rutile GeO<sub>2</sub>, N<sub>O</sub>-H<sub>i</sub> pair, charge 0, Cs symmetry, local vibrational mode: the 2nd highest of 3, a bend or wag of H across its bond to N
functional: HSE06 at r2SCAN's lattice
harmonic wavenumber: 1344 cm-1

monoclinic HfO<sub>2</sub>, Ca<sub>Hf</sub>-H<sub>i</sub> pair, spin magnetic moments of 0 and 1 μB in charge states +1 and 0, respectively, metastable in charge state 0
functional: HISS
remark: one charge is never the lowest (negative U); the carrier changes its orbital on the way; one vibration describes it poorly; the host also self-traps holes; from an extrapolated curve; such barriers missed their lab check, and real ones can be far lower
Marcus capture barrier (hole capture at charge 0): 0.40 eV